According to SevenNet-l3i5 (machine-learned potential), a vanadium substitutional on Zn in stannite Cu2ZnGeTe4 (1 out of 5) has a ΔE_sub of 0.92 eV.